Calculated properties

rev-vdW-DF2 predicts that CH3CHC adsorbed on the Ni (111) facet (remark: this method missed its lab check) has a formation energy (reference species: CH4(g), H2(g)) of 2.43 eV. optB88-vdW//rev-vdW-DF2 predicts that Mo(cyclo[C(CHCH3)CHCHCHCHCH])(PhEt) adsorbed on Mo(110) (PhEt: ethylbenzene) (remark: the same calculation in rev-vdW-DF2 missed its lab check) has a ΔEf (vs. Mo(s), CH4(g), H2(g)) of 11.62 eV. RPBE//rev-vdW-DF2 gives SiH3 adsorbed on Si-terminated tetragonal MoSi2(112) precovered with 4.0 N(CH3)2 per nm² (1.24 nm² cell) (remark: the same calculation in rev-vdW-DF2 missed its lab check on clean surfaces; an adsorbed state may be short-lived) a formation energy (reference species: SiH4(g), H2(g)) of 0.51 eV and a coverage-induced change in adsorption energy from the clean surface (positive if weaker) of 1.02 eV. rev-vdW-DF2 predicts that Ru(cyclo[C(C(CH3)2)CHCHC(CH3)CHCH])(chd) adsorbed on Ru(10-11) (chd: 1,3-cyclohexadiene) (remark: this method missed its lab check) has a ΔEf (vs. Ru(s), CH4(g), H2(g)) of 11.48 eV. optB88-vdW//rev-vdW-DF2 gives iPr-amd adsorbed on Al/Co-terminated CoAl(110) (iPr-amd: N,N'-diisopropylacetamidinate) (remark: the same calculation in rev-vdW-DF2 missed its lab check) a formation energy w.r.t. CH4(g) + NH3(g) + H2(g) of 5.01 eV. DFT (PBEsol) predicts that the Ir(311) surface vacancy (fcc) (bulk-truncated surface, enlarged supercell with 165 sites) (remark: not checked against measurements) has a formation energy E_f, bulk reference of 0.65 eV. r2SCAN+rVV10//rev-vdW-DF2 gives CH3CH(O)CH2NC adsorbed on δ-Ni2Si(100) (b < a < c setting) with Ni termination (remark: the same calculation in rev-vdW-DF2 missed its lab check) a ΔE_form (ref. CH4(g), NH3(g), H2O(g), H2(g)) of 4.18 eV. HSE06 (relaxed in HSE06) gives interstitial molecular N2 in amorphous indium gallium oxide (In:Ga = 3:1) (site beside a cavity, molecular N2 when q = 0, no metal–N bond at either end, n-type limit with EF at the CBM, vs. N2 gas) (remark: a learned potential made the glass; not checked against measurements; without dispersion; one site in one model) a formation energy at charge 0 of 1.57 eV. r2SCAN+rVV10//rev-vdW-DF2 gives BHOC(CF3)(CHC(CF3)(O)) on Rh(211) (remark: the same calculation in rev-vdW-DF2 missed its lab check; some starts fell apart, so it may be short-lived; the slab's lower magnetic state isn't used) a formation energy with respect to gaseous BH3, H2O, CH4, HF and H2 of 5.67 eV. optB88-vdW//rev-vdW-DF2 gives cyclo[CCHCH2CH2CHCHCHCH] adsorbed on Si-terminated IrSi(011) (axes b < a < c) (remark: the same calculation in rev-vdW-DF2 missed its lab check) a formation energy (reference species: CH4(g), H2(g)) of 7.96 eV. rev-vdW-DF2 gives Al(N(CH3)3) adsorbed on Al-terminated RuAl(100) (remark: this method missed its lab check) an energy of formation from Al(s), CH4(g), NH3(g) and H2(g) of 2.88 eV. HISS predicts that O-site F in amorphous In-Zn mixed oxide ([In]:[Zn] = 1:5) (O site with initial bond lengths O–Zn 2.02, 2.04, 2.05 Å and O–In 2.30 Å, Fermi level at the CBM, chemical potentials from ½F2 and ½O2) (remark: a learned potential made the glass; not checked against measurements; one site in one model; the ion has left its site, so it's more like an interstitial near a neutral vacancy) has a formation energy at charge -1 of 0.18 eV. DFT (r2SCAN) predicts that O-site N in amorphous In-Ga mixed oxide ([In]:[Ga] = 1:1) (O site with bonds to Ga (1.84, 1.86 Å) and In (2.08 Å) before defect formation, εF at the CBM, μ = ½E(N2) and ½E(O2)) (remark: a learned potential made the glass; not checked against measurements, and a related check on crystals missed; one site in one model) has a formation energy at charge +1 of 4.92 eV and a formation energy at charge -1 of 4.38 eV. rev-vdW-DF2 predicts that surface-bound Mo(HBr)(NH)Br2 on (001)-oriented, Mo/N-terminated beta-phase Mo2N (remark: this method missed its lab check; some starts fell apart, so it may be short-lived) has an energy of formation from Mo(s), HBr(g), NH3(g) and H2(g) of -3.88 eV. DFT (r2SCAN) predicts that self-trapped holes (a peroxide at charge +2) in amorphous In-Ga-Zn oxide (In:Ga:Zn = 2:3:1) (on atoms within a few Å of an O site at the top of the valence band, originally bonded to Ga at 1.79 Å, In at 2.06 Å, Fermi level at the conduction band minimum, against the perfect film) (remark: a learned potential made the glass; not checked against measurements, and a related check on crystals missed; one site in one model) has a formation energy at charge +2 of 2.53 eV. hybrid DFT (HSE06) gives Cl_O in amorphous In-Ga-Zn-O (In:Ga:Zn = 2:1:2) (fourfold-coordinated O site, originally 1.88 Å from Zn, 2.07 Å from Ga, 2.16 and 2.34 Å from two In, Fermi level at the bottom of the conduction band, ½Cl2 and ½O2 as references) (remark: a learned potential made the glass; not checked against measurements; one site in one model) a formation energy at charge +1 of 1.97 eV and a formation energy at charge -1 of 3.13 eV. optB88-vdW//rev-vdW-DF2 predicts that Ti(NH3)Cl3 on the mixed nitrogen/titanium-terminated TiN (100) surface (remark: the same calculation in rev-vdW-DF2 missed its lab check) has an energy of formation from Ti(s), HCl(g), NH3(g) and H2(g) of -7.52 eV. HISS gives a single H2O inserted into amorphous In-Ga-Zn oxide (4:1:1 cation ratio) as an intact molecule or an OH pair (at a site beside a void where it rests at charge 0 as two hydroxyls, with O bonded to Ga at 1.86 Å, In at 2.19 Å, and O bonded to Zn at 2.10 Å, In at 2.25 Å, In at 2.27 Å, Fermi level at the conduction band minimum, against water vapour) (remark: a learned potential made the glass; not checked against measurements, and a related check on crystals missed; without dispersion; one site in one model) a formation energy at charge 0 of -0.96 eV. RPBE//rev-vdW-DF2 predicts that Al(Me-amd)I adsorbed on Al/Ni-terminated NiAl(110) (Me-amd: N,N'-dimethylacetamidinate) (remark: the same calculation in rev-vdW-DF2 missed its lab check) has a formation energy w.r.t. Al(s) + CH4(g) + NH3(g) + HI(g) + H2(g) of 2.99 eV. HSE06 (relaxed in HSE06) predicts that nitrogen substituting for oxygen in amorphous In2O3 (on a threefold O site with In neighbors at 2.09, 2.10 and 2.17 Å in the pristine host, Fermi energy at the conduction band edge, with respect to ½N2 and ½O2) (remark: a learned potential made the glass; not checked against measurements, and a related check on crystals missed; one site in one model) has a formation energy at charge +1 of 5.51 eV, a formation energy at charge 0 of 4.43 eV and a formation energy at charge -1 of 4.71 eV. RPBE//rev-vdW-DF2 gives the cyclo-C(CH2CH3)(SiH)CHCHCHCH adsorption structure on NiSi(111) with Ni/Si surface termination (remark: the same calculation in rev-vdW-DF2 missed its lab check; the surface itself rearranges) a formation energy w.r.t. CH4(g) + SiH4(g) + H2(g) of 7.48 eV. r2SCAN+rVV10//rev-vdW-DF2 gives Hf(HN(CH3)2)(N(CH3)2)(NH) adsorbed on Hf/N-terminated HfN(100) (remark: the same calculation in rev-vdW-DF2 missed its lab check; the program warned about an electronic state) an energy of formation from Hf(s), CH4(g), NH3(g) and H2(g) of 0.24 eV. rev-vdW-DF2 gives PF on the mixed cobalt/silicon-terminated CoSi (100) surface (remark: this method missed its lab check) a formation energy w.r.t. HF(g) + PH3(g) + H2(g) of -1.08 eV. RPBE//rev-vdW-DF2 gives PF on the mixed aluminum/iridium-terminated IrAl (110) surface (remark: the same calculation in rev-vdW-DF2 missed its lab check; an adsorbate has partly split) a formation energy w.r.t. HF(g) + PH3(g) + H2(g) of -1.42 eV.